First-principles data

cubic Au4 Bi1 In7 (P-43m), Cd incorporated on the In sublattice (CdIn) (site 1 of 3), substitution level 1/14 by DFT (r2SCAN) -> lattice constant a 6.637 Å, mean distance from the doped site to its 4 nearest neighbours 2.917 Å, change in volume per atom -0.509 %
Ti2Ta5Nb (I4/mmm) by DFT (r2SCAN) -> lattice constant a 6.591 Å, lattice constant c 6.540 Å
tetragonal ordered Hf4.5Ti0.5In (P4/mmm) by DFT (r2SCAN) -> lattice constant a 4.409 Å, lattice constant c 13.24 Å
trigonal ordered W0.75Mo0.25Se0.25Te1.75 (P3m1) by r²SCAN+rVV10 -> lattice constant a 3.508 Å, lattice constant c 28.16 Å
Sc2Rh6B (Fm-3m) by DFT (r2SCAN) -> lattice constant a 7.965 Å
orthorhombic Ag2 Si1 Sr1 Te4 (I222), Ga incorporated on the Si sublattice (GaSi), substitution level 1/4 by DFT (r2SCAN) -> lattice constant a 7.541 Å, lattice constant b 7.691 Å, lattice constant c 8.495 Å, mean distance from the doped site to its 4 nearest neighbours 2.604 Å, change in volume per atom -0.715 %
tetragonal Au12 Cu3 Zn1 (P4/mmm), In incorporated on the Au sublattice (InAu) (site 3 of 5), dopant: In, 8.33% by DFT (r2SCAN) -> lattice constant a 4.049 Å, lattice constant c 16.06 Å, mean distance from the doped site to its 12 nearest neighbours 2.860 Å, change in volume per atom 1.157 %
trigonal ordered In0.5Ga0.5S0.75Te0.25 (P3m1), I incorporated on the S sublattice (IS) (site 1 of 3), substitution level 1/12 by r²SCAN+D3(BJ) -> lattice constant a 3.883 Å, lattice constant c 16.54 Å, mean distance from the doped site to its 3 nearest neighbours 2.930 Å, change in volume per atom 2.544 %
Sc2AgGa (Fm-3m) by DFT (r2SCAN) -> lattice constant a 6.772 Å
orthorhombic Ga2 O8 Sb1 Ta1 (Cmmm) by DFT (r2SCAN) -> lattice constant a 6.420 Å, lattice constant b 6.614 Å, lattice constant c 6.119 Å
MoCrC2 (P63/mmc), Nb substituting for Cr, 1 in 8 by DFT (PBEsol) -> lattice constant a 2.835 Å, lattice constant c 10.87 Å, mean distance from the doped site to its 6 nearest neighbours 2.171 Å, change in volume per atom 2.222 %
Bi2S2Se, I substituting for Se in a sheet, 1 in 7 by DFT (r2SCAN) -> lattice constant a 4.116 Å, height between the outermost atoms 6.800 Å, mean distance from the doped site to its 6 nearest neighbours 3.301 Å, change in area per atom 1.880 %
trigonal ordered Hf0.75Ti0.25Se1.25Te0.75 (P3m1), Sb incorporated on the Se sublattice (SbSe) (site 5 of 5), dopant: Sb, 5% by r²SCAN+D3(BJ) -> lattice constant a 3.771 Å, lattice constant c 25.70 Å, mean distance from the doped site to its 3 nearest neighbours 2.887 Å, change in volume per atom 0.103 %
Zr3Pt5 (P4/mmm), Ta substituting for Zr (14-fold site), 1 in 12 by DFT (r2SCAN) -> lattice constant a 3.491 Å, lattice constant c 11.61 Å, mean distance from the doped site to its 14 nearest neighbours 3.005 Å, change in volume per atom -0.613 %
TaMo3Se8 (Pm), Fe substituting for Mo (site 3 of 3), 1 in 6 by r²SCAN+rVV10 -> lattice constant a 6.773 Å, lattice constant b 3.331 Å, lattice constant c 11.57 Å, mean distance from the doped site to its 6 nearest neighbours 2.428 Å, change in volume per atom -0.492 %
triclinic Na1 O5 P1 Te1 (P-1), F incorporated on the O sublattice (FO) (site 5 of 5), substitution level 1/20 by hybrid DFT (HSE06) -> lattice constant a 5.835 Å, lattice constant b 6.660 Å, lattice constant c 6.848 Å, mean distance from the doped site to its nearest neighbour 1.604 Å, change in volume per atom 2.245 %
tetragonal Ag1 Ti2 (I4/mmm), Zn incorporated on the Ti sublattice (ZnTi), substitution level 1/18 by DFT (PBEsol) -> lattice constant a 2.884 Å, lattice constant c 11.89 Å, mean distance from the doped site to its 12 nearest neighbours 2.830 Å, change in volume per atom -0.652 %
tetragonal C2 La3 Si2 (I4/mmm) by DFT (r2SCAN) -> lattice constant a 3.882 Å, lattice constant c 20.12 Å, density 5.442 g/cm³, mean distance to the nearest neighbour 2.257 Å, shortest distance between two atoms 1.820 Å
monoclinic Nb1 S4 Te4 W3 (Pm), Se incorporated on the S sublattice (SeS) (site 2 of 4), substitution level 1/8 by r²SCAN+D3(BJ) -> lattice constant a 5.870 Å, lattice constant b 3.397 Å, lattice constant c 13.54 Å, mean distance from the doped site to its 3 nearest neighbours 2.581 Å, change in volume per atom 1.012 %
trigonal Al1 In2 P1 Sb2 (P3m1) by DFT (r2SCAN) -> lattice constant a 4.385 Å, lattice constant c 21.63 Å
Pt4 Ti1, film, in (001) orientation,, thickness ≈ 14 Å, indices referred to the ordered cell by DFT (PBEsol) -> lattice constant a 3.961 Å, lattice constant b 5.451 Å, mean distance to the nearest neighbour 2.659 Å, height between the outermost atoms 12.32 Å
tetragonal Se4 V5 (I4/m), Au incorporated on the vanadium sublattice (Au_V) (12-fold site), substitution level 1/15 by DFT (r2SCAN) -> lattice constant a 9.390 Å, lattice constant c 3.290 Å, mean distance from the doped site to its 12 nearest neighbours 2.748 Å, change in volume per atom 1.120 %
monoclinic Hf1 Si2 (C2/c), Nb incorporated on the Hf sublattice (NbHf), substitution level 1/10 by DFT (r2SCAN) -> lattice constant a 3.646 Å, lattice constant b 14.53 Å, lattice constant c 3.636 Å, mean distance from the doped site to its 10 nearest neighbours 2.752 Å, change in volume per atom -0.836 %
orthorhombic ordered YSc0.5In0.5N2 (Pmm2), C incorporated on the N sublattice (CN) (next to 3 In, 2 Sc and 1 Y), substitution level 1/16 by DFT (r2SCAN) -> lattice constant a 4.776 Å, lattice constant b 4.810 Å, lattice constant c 9.400 Å, mean distance from the doped site to its 6 nearest neighbours 2.368 Å, change in volume per atom 0.618 %
tetragonal Cu2 Se4 Si1 (I-42m) by DFT (r2SCAN) -> lattice constant a 5.437 Å, lattice constant c 10.46 Å, density 5.060 g/cm³, mean distance to the nearest neighbour 2.314 Å, shortest distance between two atoms 2.292 Å
hexagonal Ge3 Nb2 Zr3 (P63/mcm), Sn incorporated on the Ge sublattice (SnGe), substitution level 1/12 by DFT (r2SCAN) -> lattice constant a 7.967 Å, lattice constant c 5.463 Å, mean distance from the doped site to its 11 nearest neighbours 2.951 Å, change in volume per atom 1.234 %
orthorhombic ordered HfSn0.5Ge0.5O4 (Cmm2) by hybrid DFT (HSE06) -> lattice constant a 6.653 Å, lattice constant b 6.661 Å, lattice constant c 6.274 Å
hexagonal O4 P1 Tl3 (P63), Pb incorporated on the Tl sublattice (PbTl), dopant: Pb, 16.7% by DFT (r2SCAN) -> lattice constant a 8.542 Å, lattice constant c 4.966 Å, mean distance from the doped site to its 3 nearest neighbours 2.323 Å, change in volume per atom -1.869 %
trigonal B4 Hf1 Y1 (P-3m1), Zr incorporated on the Hf sublattice (ZrHf), substitution level 1/9 by DFT (r2SCAN) -> lattice constant a 3.202 Å, lattice constant c 7.394 Å, mean distance from the doped site to its 12 nearest neighbours 2.529 Å, change in volume per atom 0.235 %
rhombohedral Mo7 Nb1 (R-3m) by DFT (r2SCAN) -> lattice constant a 8.954 Å, lattice constant c 10.98 Å
orthorhombic Au3 Cu4 Mn1 (Pmma), Zn incorporated on the Mn sublattice (ZnMn), substitution level 1/4 by DFT (r2SCAN) -> lattice constant a 8.855 Å, lattice constant b 5.597 Å, lattice constant c 4.591 Å, mean distance from the doped site to its 12 nearest neighbours 2.699 Å, change in volume per atom -0.283 %
hexagonal Au2 Nb1 (P6/mmm), Ga incorporated on the Nb sublattice (GaNb), substitution level 1/9 by DFT (r2SCAN) -> lattice constant a 4.671 Å, lattice constant c 2.745 Å, mean distance from the doped site to its 14 nearest neighbours 2.998 Å, change in volume per atom 0.456 %